First-principles data

According to PBE+D3(BJ), a neutral V<sub>S</sub> center (site 2 of 2) in GeSSe in P3m1 (supercell size: 24 atoms) has an average outward displacement of the defect's nearest neighbors of 0.063 Å and a maximum host-atom displacement of 0.486 Å.
According to PBEsol, a neutral Y<sub>In</sub> center in InN<sub>4</sub>Sc<sub>2</sub>Y in I-4m2 (supercell size: 32 atoms) has an average outward displacement of the defect's nearest neighbors of -0.007 Å and a maximum host-atom displacement of 0.030 Å.
At the PBEsol level, a neutral O vacancy (site 3 of 4) in GeSiO4 in P21 (24-atom cell) shows an average outward displacement of the defect's nearest neighbors of -0.284 Å and a maximum host-atom displacement of 0.516 Å.
According to PBEsol, a neutral V<sub>Zn</sub> center (site 1 of 6) in ordered ZnS<sub>0.5</sub>Se<sub>0.5</sub> in Cm (supercell size: 36 atoms) has an average outward displacement of the defect's nearest neighbors of -0.147 Å and a maximum host-atom displacement of 0.182 Å.
According to PBE, a neutral O vacancy (5-fold site) in Ba2HgZnO4 in P4/mmm (under +2% of biaxial strain in the (001) plane (on the ordered crystal's own axes), 32-atom cell) has an average outward displacement of the defect's nearest neighbors of -0.101 Å and a maximum host-atom displacement of 0.356 Å.
At the PBEsol level, a neutral Ta<sub>Nb</sub> center in ordered Ta<sub>0.5</sub>Nb<sub>0.5</sub>N in P-6m2 (supercell size: 36 atoms) shows an average outward displacement of the defect's nearest neighbors of -0.011 Å and a maximum host-atom displacement of 0.013 Å.
At the PBEsol level, a neutral Mo<sub>Al</sub> center in Al<sub>12</sub>Mo in Im-3 (supercell size: 26 atoms) shows an average outward displacement of the defect's nearest neighbors of -0.036 Å and a maximum host-atom displacement of 0.116 Å.
At the PBE level, a neutral V<sub>Zn</sub> center in ordered Mg<sub>0.25</sub>Zn<sub>0.75</sub>O in Pm-3m (supercell size: 32 atoms) shows an average outward displacement of the defect's nearest neighbors of 0.149 Å and a maximum host-atom displacement of 0.150 Å.
At the PBE level, a neutral V<sub>Si</sub> center (site 3 of 3) in orthorhombic barium disilicide in Pnma (supercell size: 24 atoms) shows an average outward displacement of the defect's nearest neighbors of -0.086 Å and a maximum host-atom displacement of 0.180 Å.
At the PBE level, a neutral Ga<sub>Al</sub> center in AlGa<sub>2</sub>O<sub>6</sub>Sc in R3 (supercell size: 40 atoms) shows an average outward displacement of the defect's nearest neighbors of 0.062 Å and a maximum host-atom displacement of 0.075 Å.
According to PBEsol, a neutral V<sub>Ge</sub> center (site 1 of 2) in GeN<sub>4</sub>Si<sub>2</sub> in Pm (supercell size: 28 atoms) has an average outward displacement of the defect's nearest neighbors of 0.013 Å and a maximum host-atom displacement of 0.180 Å.
According to r2SCAN, a neutral K<sub>Bi</sub> center in Laves phase Bi<sub>2</sub>K (supercell size: 24 atoms) has an average outward displacement of the defect's nearest neighbors of 0.059 Å and a maximum host-atom displacement of 0.111 Å.
At the PBEsol level, a neutral V<sub>Sb</sub> center in ordered InSb<sub>0.25</sub>As<sub>0.75</sub> in P-43m (supercell size: 32 atoms) shows an average outward displacement of the defect's nearest neighbors of -0.395 Å and a maximum host-atom displacement of 0.395 Å.
According to r2SCAN, a neutral V<sub>S</sub> center (site 4 of 4) in Be<sub>2</sub>S<sub>4</sub>SeZn<sub>3</sub> in R3m (supercell size: 40 atoms) has an average outward displacement of the defect's nearest neighbors of -0.222 Å and a maximum host-atom displacement of 0.401 Å.
According to LDA, a neutral Pt vacancy in ZrPtSi2 in Pmma (32-atom cell) has an average outward displacement of the defect's nearest neighbors of -0.015 Å and a maximum host-atom displacement of 0.281 Å.
At the PBEsol level, a neutral Al-on-Au antisite in AuAlO2 in R-3m (28-atom cell) shows an average outward displacement of the defect's nearest neighbors of -0.079 Å and a maximum host-atom displacement of 0.079 Å.